[r²SCAN (on a learned potential's structures, which DFT didn't relax again where its forces were small, with any size correction from that potential's own relaxations)] rutile (titanium dioxide), ion: H, by: interstitial, directions: 1: interstitial H migration barrier along the lowest-energy path = 0.674 eV
[r²SCAN+U (on a learned potential's structures, which DFT didn't relax again where its forces were small, with any size correction from that potential's own relaxations)] forsterite (magnesium orthosilicate) (Pnma): interstitial H migration barrier along the lowest-energy path = 0.222 eV
[r²SCAN (on a learned potential's structures, which DFT didn't relax again where its forces were small, with any size correction from that potential's own relaxations)] tetragonal gadolinium vanadate (I41/amd): interstitial H migration barrier along the lowest-energy path = 0.383 eV
[r²SCAN (on a learned potential's structures, which DFT didn't relax again where its forces were small, with any size correction from that potential's own relaxations)] trigonal ordered Mg0.2Zn0.8O (P3m1) (remark: here with no correction for the supercell's size): interstitial H migration barrier along the lowest-energy path = 0.643 eV
[r²SCAN (on a learned potential's structures, which DFT didn't relax again where its forces were small, with any size correction from that potential's own relaxations)] double perovskite Ba2MgMoO6, ion: H, by: interstitial, directions: 1: interstitial H migration barrier along the lowest-energy path = 0.739 eV
[r²SCAN+U (on a learned potential's structures, which DFT didn't relax again where its forces were small, with any size correction from that potential's own relaxations)] monoclinic PrVO3 (P21/c), ion: H, by: interstitial, directions: 1: interstitial H migration barrier along the lowest-energy path = 0.474 eV
[r²SCAN (on a learned potential's structures, which DFT didn't relax again where its forces were small, with any size correction from that potential's own relaxations)] α-strontium metasilicate (C2/c), ion: H, by: interstitial, directions: 1: interstitial H migration barrier along the lowest-energy path = 0.56 eV
[r²SCAN (on a learned potential's structures, which DFT didn't relax again where its forces were small, with any size correction from that potential's own relaxations)] GdScO3 (Pnma): interstitial H migration barrier along the lowest-energy path = 0.55 eV
[r²SCAN (on a learned potential's structures, which DFT didn't relax again where its forces were small, with any size correction from that potential's own relaxations)] Ca6HfO8 (Fm-3m): interstitial H migration barrier along the lowest-energy path = 1.519 eV
[r²SCAN (on a learned potential's structures, which DFT didn't relax again where its forces were small, with any size correction from that potential's own relaxations)] Mg2GeO4 (Pnma), ion: H, by: interstitial, directions: 1: interstitial H migration barrier along the lowest-energy path = 0.284 eV
[r²SCAN (on a learned potential's structures, which DFT didn't relax again where its forces were small, with any size correction from that potential's own relaxations)] MgZnSnO4 (Imma): interstitial H migration barrier along the lowest-energy path = 0.228 eV
[r²SCAN (on a learned potential's structures, which DFT didn't relax again where its forces were small, with any size correction from that potential's own relaxations)] monoclinic strontium orthosilicate, ion: H, by: interstitial, directions: 1: interstitial H migration barrier along the lowest-energy path = 0.54 eV
[r²SCAN (on a learned potential's structures, which DFT didn't relax again where its forces were small, with any size correction from that potential's own relaxations)] cubic double perovskite barium magnesium tungstate, ion: H, by: interstitial, directions: 1: interstitial H migration barrier along the lowest-energy path = 0.794 eV
[r²SCAN (on a learned potential's structures, which DFT didn't relax again where its forces were small, with any size correction from that potential's own relaxations)] GdInO3 (P63cm): interstitial H migration barrier along the lowest-energy path = 0.567 eV
[r²SCAN (on a learned potential's structures, which DFT didn't relax again where its forces were small, with any size correction from that potential's own relaxations)] calcium oxide, ion: H, by: interstitial, directions: 1: interstitial H migration barrier along the lowest-energy path = 0.662 eV
[r²SCAN+U (on a learned potential's structures, which DFT didn't relax again where its forces were small, with any size correction from that potential's own relaxations)] V4O7 (P-1): interstitial H migration barrier along the lowest-energy path = 1.094 eV
[r²SCAN (on a learned potential's structures, which DFT didn't relax again where its forces were small, with any size correction from that potential's own relaxations)] Gd3Al5O12 garnet: interstitial H migration barrier along the lowest-energy path = 0.538 eV
[r²SCAN (on a learned potential's structures, which DFT didn't relax again where its forces were small, with any size correction from that potential's own relaxations)] orthorhombic Ga2GeO5 (Pnnm): interstitial H migration barrier along the lowest-energy path = 1.141 eV
[r²SCAN (on a learned potential's structures, which DFT didn't relax again where its forces were small, with any size correction from that potential's own relaxations)] monoclinic Ca3MoO6 (P21/c), ion: H, by: interstitial, directions: 1: interstitial H migration barrier along the lowest-energy path = 0.6 eV
[r²SCAN (on a learned potential's structures, which DFT didn't relax again where its forces were small, with any size correction from that potential's own relaxations)] orthorhombic BaTb2MgO5 (Immm) (remark: here with no correction for the supercell's size): interstitial H migration barrier along the lowest-energy path = 0.416 eV
[r²SCAN+U (on a learned potential's structures, which DFT didn't relax again where its forces were small, with any size correction from that potential's own relaxations)] spinel ZnFe2O4 (Fd-3m), ion: H, by: interstitial, directions: 1: interstitial H migration barrier along the lowest-energy path = 0.331 eV